Crystal	Space group	System	Theory	Result	experiment
CrSi	P213	+2% biaxial strain in the (001) plane	GGA-PBE	theoretical bandgap energy 0.00 eV	unstrained CrSi (P213): band gap 0 eV (metallic, no gap)
3C-SiC	F-43m	+2.4% uniaxial strain along [110]	r2SCAN meta-GGA	D_calc 3.170 g/cm³; average nearest-neighbor distance 1.887 Å; shortest Si nearest-neighbour distance 1.887 Å; distance from silicon to the furthest atom in its first coordination sphere 1.907 Å; mean transverse normal strain -0.340 %	unstrained SiC (beta, F-43m): density 3.15 g/cm³ (single crystal)